Task: estimate the r²SCAN result for PtPd₆Mn [Fm3̄m, cubic].
Answer: absolute value of the spin moment μS at the Mn site (SOC included) 4.29 Bohr magnetons, absolute value of the spin moment μS at the Pd site (SOC included) 0.24 Bohr magnetons, absolute value of the spin moment μS at the Pt site (SOC included) 0.27 Bohr magnetons and total spin mag. moment incl. SO coupling 6.02 μB per formula unit

Task: estimate the r2SCAN+rVV10 result for ThAuLiTe₃ [Cmcm, orthorhombic].
Answer: distance between the nearest gold and tellurium atoms 2.77 angstrom, distance between the nearest lithium and tellurium atoms 3.02 angstrom and distance between the nearest thorium and tellurium atoms 3.15 angstrom

Task: estimate the r2SCAN shifted to the HSE06 gap result for AlHgKF₆ [P3̄1c, trigonal].
Answer: no(589 nm) 1.47 and real part of the refractive index for E ∥ c at 589 nm 1.42

Task: estimate the r2SCAN shifted to the HSE06 gap result for K3PaO4 [Cmmm].
Answer: n∞ 1.75, high-frequency dielectric constant 3.07, real refractive index (589 nm) 1.78, long-wavelength birefringence 0.118, birefringence Δn at 589 nm 0.125 and Abbe number (νd) 40